formula; symmetry; case; functional; remark; result
Na2Li2Ca4SbAsP2; Pm; -; hybrid DFT (HSE06); -; calculated band gap 1.97 eV
tetragonal Ba₂HfS₄; #139; -2.25% biaxial strain in the (001) plane; DFT (PBEsol); doubtful; "average electronic part of the relative permittivity 7.740; orientationally averaged refractive index in the long-wavelength limit 2.782"